{"formula": "Fe-Ru-Pd compound Fe2RuPd", "sg": "Pmmm", "xc": "DFT (LDA)", "density of states within about 0.2 eV of the Fermi level [states/eV per atom]": 1.206, "mean Fermi velocity [10⁵ m/s]": 2.655, "spin polarisation near the Fermi level [%]": 8.56, "largest spin moment on one atom [μB]": 1.955}